Calculated properties

HSE06 gives BaSrSiS4 (P21/m) a calculated direct gap Eg^dir of 4.02 eV and a calculated electronic band gap Eg with SOC included of 3.95 eV.